First-principles data

r2SCAN meta-GGA run on Mg3WN4 (space group Pmn21, No. 31) finished: theoretical bandgap energy = 4.12 eV
r2SCANh run on SrLaBiTe (space group P4/mmm, No. 123) finished: ΔHf = -1.70 eV/atom
Meep, on r2SCAN run on TiCuAl2 (space group P4/mmm, No. 123) finished: wire-grid polarizer extinction ratio at 365 nm = 26.7 dB, WGP transmittance at 365 nm = 66 %
r2SCAN meta-GGA run on Ba2PtIrO6 (space group C2/m) finished: largest atomic magnetic moment = 0.40 μB, magnetization = 0.00 T, energy advantage of parallel spin alignment over the best alternative arrangement = -13.6 meV per magnetic atom
r2SCAN's bands fitted to HSE06's (with spin-orbit coupling) run on TlCuHfS3 (space group P21/m, No. 11), temperature: 900, bands: hse06, carriers: electrons, doping: 19 finished: band gap used in the calculation (HSE06 with spin-orbit coupling) = 1.56 eV
r2SCAN meta-GGA run on MgCdS2 (space group P-4m2, No. 115) finished: κL along a at room temperature (BTE, r2SCAN) = 13.08 W m⁻¹ K⁻¹, lattice thermal conductivity along the b axis at room temperature (BTE, r2SCAN) = 13.08 W m⁻¹ K⁻¹, r2SCAN BTE lattice thermal conductivity along c at room temperature = 9.74 W m⁻¹ K⁻¹, Λ at κ_cum/κL = 0.5 (r2SCAN phonon BTE, 300 K) = 93.7 nm, mean κ_lat at room temperature with no phonon–isotope scattering (r2SCAN phonon BTE) = 12.32 W m⁻¹ K⁻¹, τ_4ph⁻¹/τ_tot⁻¹ for heat-carrying modes (r2SCAN-BTE, T = 300 K) = 14.2 %
r2SCAN meta-GGA run on MnAg4 (space group I4/m, No. 87) finished: bulk modulus B0 = 102 GPa
a learned potential, quasi-harmonic to first order, on a structure that the potential relaxed and DFT didn't run on Y4Cr2NbSbO14 (space group C2/m, No. 12) finished: mean linear thermal expansivity at room temperature calculated with a machine-learned force field (MLFF) = 8.1 10⁻⁶/K, MLIP-predicted mean CLTE, 300 K to 1000 K = 9.5 10⁻⁶/K, mean Grüneisen constant at room temperature using a machine-learned force field = 1.80, (∂P/∂T)_V at room temperature from a machine-learned interatomic potential = 4.75 MPa/K
r2SCAN meta-GGA run on OsTe2 (space group Pnma) finished: G = 73 GPa, modulus of elasticity in tension = 183 GPa
anisotropic Eliashberg theory in r2SCAN run on Li2PdH3 (space group C2/m, No. 12), spin-orbit: if heavy finished: anisotropic Eliashberg Tc (r2SCAN, with any spin-orbit correction) = 0.0 K
HSE06 hybrid DFT run on CsAgTe (space group C2/m), carriers: both finished: HSE06 minimum direct VB1–VB2 splitting near the VBM = 0.35 eV, HSE06 max(⟨me*⟩, ⟨mh*⟩) = 0.52 m_e
r2SCAN+DMFT at 600 K with a fixed double counting run on Co2AlSi2 (space group P-3m1, No. 164), double counting: fixed, bands: r2scan, kelvin: 600, wavelength: 5000 finished: band gap in the paramagnetic state (DMFT optics) = 0.0 eV, reflectivity at 5000 nm (DMFT) = 94 %, α(5000 nm) from DMFT = 41.5 per μm, ratio of DMFT to DFT optical spectral weight up to 0.5 eV = 91 %, DMFT solar absorptance of a flat surface = 52 %, light transmittance τv (metal film, thickness 10 nm, DMFT) = 39 %
Meep, on r2SCAN run on Ga4BiSb3 (space group Pmn21, No. 31) finished: wire-grid polarizer extinction ratio at 365 nm = 40.8 dB, WGP transmittance at 365 nm = 64 %
r2SCAN+rVV10 run on CuGa (space group P-6m2, No. 187) finished: bulk modulus B0 = 120 GPa
r2SCAN, with HSE06's ε∞ run on GdB3O6 (space group C2/c) finished: highest optical phonon frequency for q → 0 including the nonanalytic term = 1580 1/cm
HSE06 hybrid DFT run on NaAgPa2N4 (space group P-3m1, No. 164) finished: theoretical bandgap energy = 3.08 eV
r2SCAN meta-GGA run on Mo (space group Im-3m, No. 229) finished: ρ(300 K) for 8 nm × 8 nm wire (r2SCAN, SOC-corrected where applicable) = 14.1 μΩ-cm, Drude momentum relaxation time of electrons at room temperature in r2SCAN, with any spin-orbit coupling correction included = 11.9 fs, phonon-limited resistivity at 77 K from the Ziman formula (r2SCAN, including any spin-orbit correction) = 0.59 μΩ-cm, r²SCAN intraband plasma frequency with spin-orbit coupling correction, if any = 8.67 eV, d ln ρe-ph/dT at room temperature (r2SCAN, SOC-corrected where applicable) = 0.381 % per K, maximum-to-minimum directional resistivity ratio from r2SCAN with any spin-orbit coupling correction = 1.00
r2SCAN+rVV10 run on AgBi5Te2 (space group P-3m1, No. 164) finished: net magnetization = 0.00 μB per atom
rev-vdW-DF2 run on Li2TiS3 (space group C2/m, No. 12) finished: ΔHf = -1.44 eV/atom
r2SCAN+rVV10 run on TaNbO2I4 (space group P1) finished: cell volume per atom = 26.9 Å3/atom
r2SCAN meta-GGA run on Be7B3 (space group Im-3m, No. 229) finished: net magnetization = 0.00 μB per atom
r2SCAN+rVV10 run on InGaAs2 (space group I-42d, No. 122), (2 1 1) slab finished: specific surface energy = 0.90 J m⁻²
r2SCAN meta-GGA run on Mg2Ag3In (space group P-3m1, No. 164) finished: cell volume per atom = 18.5 Å3/atom
r2SCAN meta-GGA run on Au3HfTa3O11 (space group R-3c, No. 167) finished: ΔHf = -2.36 eV/atom